- Ni$_2$AuSn$_2$Sb$_2$ [R-3m]: r2SCAN meta-GGA absorption cross section per unit volume of a small sphere in water from 400 to 700 nm 12 μm²/μm³, absorption cross section per unit volume of a small sphere in water from 700 to 1350 nm 4.3 μm²/μm³
- MgIn$_2$Ga$_6$ [P6/mmm]: r2SCAN meta-GGA absorption cross section per unit volume of a small sphere in water from 400 to 700 nm 3.6 μm²/μm³, absorption cross section per unit volume of a small sphere in water from 700 to 1350 nm 0.68 μm²/μm³
- Ca$_2$Pt [Fm-3m]: r2SCAN meta-GGA absorption cross section per unit volume of a small sphere in water from 400 to 700 nm 43 μm²/μm³, absorption cross section per unit volume of a small sphere in water from 700 to 1350 nm 4.8 μm²/μm³
- Ta$_6$CrRu [I4/mmm]: r2SCAN meta-GGA absorption cross section per unit volume of a small sphere in water from 400 to 700 nm 12 μm²/μm³, absorption cross section per unit volume of a small sphere in water from 700 to 1350 nm 4.3 μm²/μm³
- Y$_2$AuGa$_3$ [Fmmm]: r2SCAN meta-GGA absorption cross section per unit volume of a small sphere in water from 400 to 700 nm 18 μm²/μm³, absorption cross section per unit volume of a small sphere in water from 700 to 1350 nm 6.0 μm²/μm³
- SrAuZn [Pnma]: r2SCAN meta-GGA absorption cross section per unit volume of a small sphere in water from 400 to 700 nm 21 μm²/μm³, absorption cross section per unit volume of a small sphere in water from 700 to 1350 nm 7.7 μm²/μm³
- MgNiRhSb [F-43m]: r2SCAN meta-GGA absorption cross section per unit volume of a small sphere in water from 400 to 700 nm 16 μm²/μm³, absorption cross section per unit volume of a small sphere in water from 700 to 1350 nm 11 μm²/μm³
- In$_4$As$_3$Te [I-42m]: r²SCAN+rVV10 absorption cross section per unit volume of a small sphere in water from 400 to 700 nm 4.7 μm²/μm³, absorption cross section per unit volume of a small sphere in water from 700 to 1350 nm 14 μm²/μm³
- Mn$_3$ZnC$_2$ [P6$_3$/mmc]: r2SCAN meta-GGA absorption cross section per unit volume of a small sphere in water from 400 to 700 nm 15 μm²/μm³, absorption cross section per unit volume of a small sphere in water from 700 to 1350 nm 4.3 μm²/μm³
- LaYAl$_2$ [Fm-3m]: r2SCAN meta-GGA absorption cross section per unit volume of a small sphere in water from 400 to 700 nm 12 μm²/μm³, absorption cross section per unit volume of a small sphere in water from 700 to 1350 nm 2.8 μm²/μm³
- La$_2$NiGeN [P2$_1$/m]: r2SCAN meta-GGA absorption cross section per unit volume of a small sphere in water from 400 to 700 nm 17 μm²/μm³, absorption cross section per unit volume of a small sphere in water from 700 to 1350 nm 8.3 μm²/μm³
- UPS [P4/nmm]: r2SCAN meta-GGA absorption cross section per unit volume of a small sphere in water from 400 to 700 nm 17 μm²/μm³, absorption cross section per unit volume of a small sphere in water from 700 to 1350 nm 5.9 μm²/μm³
- YCuGa$_2$ [R-3m]: r2SCAN meta-GGA absorption cross section per unit volume of a small sphere in water from 400 to 700 nm 17 μm²/μm³, absorption cross section per unit volume of a small sphere in water from 700 to 1350 nm 8.3 μm²/μm³
- Pd5AlSe [P4/mmm]: r2SCAN meta-GGA absorption cross section per unit volume of a small sphere in water from 400 to 700 nm 17 μm²/μm³, absorption cross section per unit volume of a small sphere in water from 700 to 1350 nm 3.2 μm²/μm³
- Y$_3$Cu$_4$Al$_2$ [C2/m]: r2SCAN meta-GGA absorption cross section per unit volume of a small sphere in water from 400 to 700 nm 27 μm²/μm³, absorption cross section per unit volume of a small sphere in water from 700 to 1350 nm 4.7 μm²/μm³
- Co [Im-3m]: r2SCAN meta-GGA absorption cross section per unit volume of a small sphere in water from 400 to 700 nm 17 μm²/μm³, absorption cross section per unit volume of a small sphere in water from 700 to 1350 nm 2.3 μm²/μm³
- Ca$_3$Ni$_2$In$_5$ [P4/mbm]: r2SCAN meta-GGA absorption cross section per unit volume of a small sphere in water from 400 to 700 nm 19 μm²/μm³, absorption cross section per unit volume of a small sphere in water from 700 to 1350 nm 5.1 μm²/μm³
- HfZr$_2$O [Pnna]: r2SCAN meta-GGA absorption cross section per unit volume of a small sphere in water from 400 to 700 nm 15 μm²/μm³, absorption cross section per unit volume of a small sphere in water from 700 to 1350 nm 4.6 μm²/μm³
- Ba$_2$Ag$_2$In [C2/m]: r2SCAN meta-GGA absorption cross section per unit volume of a small sphere in water from 400 to 700 nm 29 μm²/μm³, absorption cross section per unit volume of a small sphere in water from 700 to 1350 nm 6.3 μm²/μm³
- HfNi2Ga5 [I4/mmm]: r2SCAN meta-GGA absorption cross section per unit volume of a small sphere in water from 400 to 700 nm 12 μm²/μm³, absorption cross section per unit volume of a small sphere in water from 700 to 1350 nm 4.2 μm²/μm³
- Cu$_3$Te$_2$ [P-42$_1$m]: r2SCAN meta-GGA absorption cross section per unit volume of a small sphere in water from 400 to 700 nm 8.6 μm²/μm³, absorption cross section per unit volume of a small sphere in water from 700 to 1350 nm 12 μm²/μm³
- CaPtGa$_3$ [Cmcm]: r2SCAN meta-GGA absorption cross section per unit volume of a small sphere in water from 400 to 700 nm 17 μm²/μm³, absorption cross section per unit volume of a small sphere in water from 700 to 1350 nm 4.9 μm²/μm³
- V$_3$Mn$_2$Ru [P4/mmm]: r2SCAN meta-GGA absorption cross section per unit volume of a small sphere in water from 400 to 700 nm 10 μm²/μm³, absorption cross section per unit volume of a small sphere in water from 700 to 1350 nm 4.5 μm²/μm³
- dimolybdenum phosphide [P2$_1$/m]: r2SCAN meta-GGA absorption cross section per unit volume of a small sphere in water from 400 to 700 nm 8.8 μm²/μm³, absorption cross section per unit volume of a small sphere in water from 700 to 1350 nm 3.3 μm²/μm³
- SrRhSn4 [Cmcm]: r2SCAN meta-GGA absorption cross section per unit volume of a small sphere in water from 400 to 700 nm 16 μm²/μm³, absorption cross section per unit volume of a small sphere in water from 700 to 1350 nm 4.1 μm²/μm³
- MgZr$_2$Ta [Pmmm]: r2SCAN meta-GGA absorption cross section per unit volume of a small sphere in water from 400 to 700 nm 15 μm²/μm³, absorption cross section per unit volume of a small sphere in water from 700 to 1350 nm 4.4 μm²/μm³
- CaRu4P12 [Im-3]: r2SCAN meta-GGA absorption cross section per unit volume of a small sphere in water from 400 to 700 nm 4.4 μm²/μm³, absorption cross section per unit volume of a small sphere in water from 700 to 1350 nm 5.2 μm²/μm³
- EuAgAs [P6$_3$/mmc]: r2SCAN meta-GGA absorption cross section per unit volume of a small sphere in water from 400 to 700 nm 8.6 μm²/μm³, absorption cross section per unit volume of a small sphere in water from 700 to 1350 nm 3.5 μm²/μm³
- TiAu$_4$In [Pmmm]: r2SCAN meta-GGA absorption cross section per unit volume of a small sphere in water from 400 to 700 nm 13 μm²/μm³, absorption cross section per unit volume of a small sphere in water from 700 to 1350 nm 4.4 μm²/μm³
- Y$_2$Au$_4$Ga$_5$ [Fmmm]: r2SCAN meta-GGA absorption cross section per unit volume of a small sphere in water from 400 to 700 nm 14 μm²/μm³, absorption cross section per unit volume of a small sphere in water from 700 to 1350 nm 3.5 μm²/μm³
- Y2InC [P63/mmc]: r2SCAN meta-GGA absorption cross section per unit volume of a small sphere in water from 400 to 700 nm 26 μm²/μm³, absorption cross section per unit volume of a small sphere in water from 700 to 1350 nm 6.2 μm²/μm³
- Ta$_2$Ga$_2$Al [C2/c]: r2SCAN meta-GGA absorption cross section per unit volume of a small sphere in water from 400 to 700 nm 12 μm²/μm³, absorption cross section per unit volume of a small sphere in water from 700 to 1350 nm 5.4 μm²/μm³